Computed values

TiSi in Pnma, cadmium impurity atoms dissolved, chemical-potential range limited by precipitation of the pure elements or by vacancies forming spontaneously, without other compounds as competing phases; r2SCAN (remark: not checked against measurements); equilibrium activation energy of diffusion as an interstitial, from its most stable site (Ti-rich): 7.17 eV; equilibrium activation energy of diffusion as an interstitial, from its most stable site (Si-rich): 5.87 eV
MoP in P-6m2, cadmium impurity atoms dissolved, chemical-potential range limited by precipitation of the pure elements or by vacancies forming spontaneously, without other compounds as competing phases; RPBE on r2SCAN geometries (remark: not checked against measurements); equilibrium activation energy of diffusion as an interstitial, from its most stable site (Mo-rich): 6.39 eV; equilibrium activation energy of diffusion as an interstitial, from its most stable site (P-rich): 6.58 eV
NbN in P-6m2, sodium impurity atoms dissolved, chemical-potential range limited by precipitation of the pure elements or by vacancies forming spontaneously, without other compounds as competing phases; r2SCAN (remark: not checked against measurements; a structure wasn't relaxed in its final electronic state); equilibrium activation energy of diffusion as an interstitial, from its most stable site (Nb-rich): 8.33 eV; equilibrium activation energy of diffusion as an interstitial, from its most stable site (N-rich): 10.98 eV
RhSi in Pnma, niobium impurity atoms dissolved, chemical-potential range limited by precipitation of the pure elements or by vacancies forming spontaneously, without other compounds as competing phases; r2SCAN (remark: not checked against measurements); equilibrium activation energy of diffusion as an interstitial, from its most stable site (Rh-rich): 4.27 eV; equilibrium activation energy of diffusion as an interstitial, from its most stable site (Si-rich): 4.66 eV
RuSi in Pm-3m, titanium impurity atoms dissolved, chemical-potential range limited by precipitation of the pure elements or by vacancies forming spontaneously, without other compounds as competing phases; r2SCAN (remark: not checked against measurements); equilibrium activation energy of diffusion as an interstitial, from its most stable site (Ru-rich): 9.28 eV; equilibrium activation energy of diffusion as an interstitial, from its most stable site (Si-rich): 9.01 eV
MoSi2 in I4/mmm, rhodium impurity atoms dissolved, chemical-potential range limited by precipitation of the pure elements or by vacancies forming spontaneously, without other compounds as competing phases; PBEsol on r2SCAN geometries (remark: not checked against measurements; may not be converged with the cell's size; this route is in doubt); equilibrium activation energy of diffusion as an interstitial, from its most stable site (Mo-rich): 5.83 eV; equilibrium activation energy of diffusion as an interstitial, from its most stable site (Si-rich): 7.63 eV
TaC in Fm-3m, dissolved Fe, rich limits set by the pure elements or spontaneous vacancies, ignoring other compounds; optB86b-vdW on r2SCAN geometries (remark: not checked against measurements); equilibrium activation energy of diffusion as an interstitial, from its most stable site (Ta-rich): 4.94 eV; equilibrium activation energy of diffusion as an interstitial, from its most stable site (C-rich): 5.54 eV
Ni3Si in Pm-3m, ruthenium impurity atoms dissolved, chemical-potential range limited by precipitation of the pure elements or by vacancies forming spontaneously, without other compounds as competing phases; PBEsol on r2SCAN geometries (remark: not checked against measurements; this route is in doubt); equilibrium activation energy of diffusion as an interstitial, from its most stable site (Ni-rich): 4.66 eV; equilibrium activation energy of diffusion as an interstitial, from its most stable site (Si-rich): 5.36 eV